First-principles data

Calculations on a (10-11)-oriented surface of ScOs2BC2 (No. 194) with r2SCAN yield a WF of 4.34 eV.